Calculated properties

With r²SCAN, we obtain for CsLi₂F₃ [P4/mmm] a formation energy of -3.01 eV/atom.
Calculations on Ni₂RuZnGa₂ [Amm2] with r²SCAN yield a density of 9.44 g/cm³, a cohesive energy of 4.14 eV/atom and a states at Fermi level of 0.275 per eV per atom.
Calculations on the NV⁻ center in 3C-SiC with C at a side site under (+2, +2, −1)% strain with our DFT code (PBE, 216 sites) yield a zero-field splitting D of 713.6 MHz, a rhombic splitting E of 225 MHz and a contact coupling a of ¹³C at C1 of 47.5 MHz.
Calculations on AcMgSi [P4/nmm] with r²SCAN yield a net magnetic moment of 0.26 μB/atom.
Calculations on RbLiO [Pnma] (element: Li, temperature: 600, vacancies: 2) with PET-MAD, by classical dynamics yield an activation energy of Li's diffusion with 2% of its sites empty, in dynamics under a universal potential of -0.01 eV.
With r2SCAN+rVV10, we obtain for RbLaSe₂ [R-3m] a net magnetic moment of 0.00 μB/atom.
Calculations on a 1.5% tensile-strained F/Si₄/methyl film doped with 1.7×10¹³ holes/cm² with VASP (PBE, rigid bands) yield a Stark shift of the gap of 3 meV.
Calculations on AsTeI [P3m1] with vdW-DF3-opt2 yield a net magnetic moment of 0.00 μB/atom.